Calculated properties

gaseous SnCl2(NH3)⁻, doublet, in loosely held pieces, anion of: amminedichlorotin; ωB97X-D3(BJ); Hirshfeld charge q(Sn) -0.12 e; Hirshfeld charge per Cl atom -0.40 e; Hirshfeld Nα − Nβ for the Sn atom 0.87; per-atom Cl Hirshfeld spin population 0.05
gaseous SnMe3(OiPr)⁺, doublet, cation of: isopropoxotrimethyltin; ωB97X-D3(BJ); Hirshfeld charge q(Sn) 0.66 e; Hirshfeld charge on each CH3 ligand -0.01 e; Hirshfeld charge q(OiPr) 0.37 e; Hirshfeld Nα − Nβ for the Sn atom 0.01; sum of Hirshfeld atomic spin populations within each CH3 ligand 0.01; Hirshfeld spin population of the OiPr group 0.96